Calculated properties

crystal & space group & functional & energy relative to the P4/ncc structure [meV/atom] \\
\hline
tungstic oxide (WO3) & P-42_1m & PBE & -4.57 \\